| compound | space group | functional | volume [Å3/atom] |
|---|---|---|---|
| LaInO | P4/nmm | HSE | 24.0 |
| ordered ZnS<sub>0.8</sub>Te<sub>0.2</sub> | Imm2 | PET-OMAD-S+D3(BJ) (machine-learned potential) | 20.1 |